{"formula": "AgCl2Li", "sg": "R-3m", "xc": "PBE+D3", "remark": "doubtful", "hole eff. mass (directional harmonic avg.) [mₑ]": 2.248}
{"formula": "CdPbO2", "sg": "P4mm", "xc": "PBE+D3(BJ)", "remark": "doubtful", "hole eff. mass (directional harmonic avg.) [mₑ]": 0.680}
{"formula": "GaN3ScY", "sg": "P3m1", "xc": "DFT (PBE)", "hole eff. mass (directional harmonic avg.) [mₑ]": 0.653}
{"formula": "Ag2NbO6Ta", "sg": "R-3", "xc": "DFT (PBE)", "remark": "doubtful", "hole eff. mass (directional harmonic avg.) [mₑ]": 1.712}
{"formula": "In3O6Sc", "sg": "R3", "case": "same cell size and shape as In3GaO6", "xc": "DFT (PBE)", "remark": "doubtful", "hole eff. mass (directional harmonic avg.) [mₑ]": 2.041}
{"formula": "gamma-SnF2", "sg": "P41212", "case": "+4.5% uniaxial strain along [001], other dimensions held", "xc": "DFT-LDA", "hole eff. mass (directional harmonic avg.) [mₑ]": 1.705}
{"formula": "Ba4GaO8Ta", "sg": "C2/m", "case": "[100] axis strained uniaxially by +1.2%", "xc": "DFT (PBEsol)", "remark": "doubtful", "hole eff. mass (directional harmonic avg.) [mₑ]": 3.218}
{"formula": "HfLu2O7Si", "sg": "Cm", "xc": "DFT (PBEsol)", "remark": "doubtful", "hole eff. mass (directional harmonic avg.) [mₑ]": 1.539}
{"formula": "GaO3Sc", "sg": "C2/c", "xc": "DFT-LDA", "hole eff. mass (directional harmonic avg.) [mₑ]": 2.424}
{"formula": "Ca3Mn2O7", "sg": "Cmcm", "case": "-3.6% (001) biaxial strain, out-of-plane dimension fixed", "xc": "DFT-LDA", "remark": "doubtful: the gap is so narrow that the bands may be inverted", "hole eff. mass (directional harmonic avg.) [mₑ]": 2.088}
{"formula": "Ca3I8Sn", "sg": "P3m1", "xc": "DFT-LDA", "remark": "doubtful", "hole eff. mass (directional harmonic avg.) [mₑ]": 1.973}
{"formula": "SnPb3Br8", "sg": "P-6m2", "xc": "rev-vdW-DF2", "hole eff. mass (directional harmonic avg.) [mₑ]": 1.747}
{"formula": "Ca4PSbO", "sg": "I4mm", "xc": "DFT (PBE)", "hole eff. mass (directional harmonic avg.) [mₑ]": 0.339}
{"formula": "Al3As2Sb", "sg": "Imm2", "xc": "r2SCAN meta-GGA", "remark": "doubtful", "hole eff. mass (directional harmonic avg.) [mₑ]": 0.250}
{"formula": "CdTe2Zn", "sg": "P3m1", "xc": "r2SCAN meta-GGA", "hole eff. mass (directional harmonic avg.) [mₑ]": 0.284}
{"formula": "lanarkite-type lead oxymolybdate", "xc": "LAK", "hole eff. mass (directional harmonic avg.) [mₑ]": 2.008}
{"formula": "AgAuS", "sg": "Cmcm", "case": "+1.5% biaxial strain in the (001) plane, other dimensions held", "xc": "DFT (PBEsol)", "hole eff. mass (directional harmonic avg.) [mₑ]": 0.129}
{"formula": "O6Sb2W", "sg": "Aea2", "case": "+2% (010) biaxial strain, out-of-plane dimension fixed", "xc": "DFT (PBEsol)", "hole eff. mass (directional harmonic avg.) [mₑ]": 1.930, "strain energy [meV/atom]": 5.795, "mean in-plane stress (negative in compression) [GPa]": 3.400}
{"formula": "Y2WO6", "sg": "Cmce", "xc": "rSCAN", "remark": "doubtful", "hole eff. mass (directional harmonic avg.) [mₑ]": 1.562}
{"formula": "KO6Ti2Y", "sg": "Amm2", "case": "same cell size and shape as KLaTi2O6", "xc": "DFT (PBE)", "hole eff. mass (directional harmonic avg.) [mₑ]": 1.415}
{"formula": "GeHfO8Si2", "sg": "P-1", "case": "at a pressure of 12 GPa", "xc": "LAK", "hole eff. mass (directional harmonic avg.) [mₑ]": 1.568}
{"formula": "MoO6W", "sg": "Pmm2", "case": "[001] axis strained uniaxially by -0.75%", "xc": "DFT (PBEsol)", "remark": "doubtful: the gap is so narrow that the bands may be inverted", "hole eff. mass (directional harmonic avg.) [mₑ]": 1.642}
{"formula": "InN4Sc3", "sg": "R-3m", "xc": "LAK", "hole eff. mass (directional harmonic avg.) [mₑ]": 0.422}
{"formula": "K5CuSe3", "sg": "P-62m", "xc": "PW91", "remark": "doubtful", "hole eff. mass (directional harmonic avg.) [mₑ]": 4.547}
{"formula": "LaO12Sb5", "sg": "R-3m", "xc": "r2SCAN meta-GGA", "remark": "doubtful", "hole eff. mass (directional harmonic avg.) [mₑ]": 1.536}
{"formula": "strontium aluminum tantalate", "sg": "P4/mmm", "case": "+1.5% (110) biaxial strain, out-of-plane dimension fixed", "xc": "r2SCAN meta-GGA", "remark": "doubtful", "hole eff. mass (directional harmonic avg.) [mₑ]": 1.292}
{"formula": "Cd2MnO6Si", "sg": "Fm-3m", "xc": "DFT (PBEsol)", "remark": "not the ground state; doubtful", "hole eff. mass (directional harmonic avg.) [mₑ]": 1.982}
{"formula": "Al2SSe", "sg": "R3m", "xc": "PBE+D3(BJ)", "hole eff. mass (directional harmonic avg.) [mₑ]": 0.509}
{"formula": "InGaAlN3", "sg": "Imm2", "case": "+3.6% biaxial strain in the (001) plane", "xc": "r2SCAN meta-GGA", "hole eff. mass (directional harmonic avg.) [mₑ]": 0.437, "strain energy [meV/atom]": 20.13, "mean in-plane stress (negative in compression) [GPa]": 7.090}
{"formula": "In5P4Sb", "sg": "I-4", "xc": "DFT (PBEsol)", "hole eff. mass (directional harmonic avg.) [mₑ]": 0.069}
{"formula": "CaO6Sn2Sr", "sg": "P4/mmm", "xc": "LDA+U", "remark": "doubtful", "hole eff. mass (directional harmonic avg.) [mₑ]": 1.028}
{"formula": "Al2Ga4InN8Y", "sg": "Pm", "xc": "DFT (PBE)", "hole eff. mass (directional harmonic avg.) [mₑ]": 0.860}